[r²SCAN] LiIn(CN₂)₂ (space group Pbcn): field gradient Vzz (Li) = 0.04 ×10²¹ V/m², field gradient's asymmetry (Li) = 0.52, quadrupole coupling size (Li) = 0.039 MHz, highest NQR line (Li) = 0.020 MHz, field gradient Vzz (In) = 2.45 ×10²¹ V/m², field gradient's asymmetry (In) = 0.50
[r²SCAN] Ca₅BC₄Cl₃ (space group Cmcm): field gradient Vzz (B) = -3.33 ×10²¹ V/m², field gradient's asymmetry (B) = 0.04, quadrupole coupling size (B) = 3.27 MHz, highest NQR line (B) = 1.63 MHz